According to HSE06+SOC, holes in CdS [R3m] has a (S²σ/τ)_max at T = 300 K of 11 ×10¹⁰ W/(m K² s), a (S²σ/τ)_max at T = 600 K of 30 ×10¹⁰ W/(m K² s) and a (S²σ/τ)_max at T = 900 K of 51 ×10¹⁰ W/(m K² s).

At the r2SCAN meta-GGA level, Sc4In2O9 [P-3c1] shows an electronic dielectric constant of 4.33, a phonon contribution to the static permittivity of 12.0, a refractive index (RI) of 2.08, an optical anisotropy Δn of 0.065, a sub-bandgap reflectance of 0.123 and an electronic polarizability of 22.7 Å³ per formula unit.